Calculated properties

SevenNet-l3i5 (machine-learned potential) run on W5Ag3 [No. 71] (remark: doubtful: it relaxed to a cell whose proportions differ from the given one's by over 8%) finished: heat of formation = 0.62 eV per atom
r2SCAN+rVV10 run on Pb2Sn2Te3Se [No. 8] finished: heat of formation = -0.39 eV per atom